Calculated properties

isolated pyridine adduct WOCl$_4$(py) with one Cl atom split off to give WOCl$_3$(py), py: pyridine | PBE0-D3(BJ)//ωB97X-D3(BJ) (remark: not checked against measurements) | bond dissociation energy (BDE) at 0 K: 2.42 eV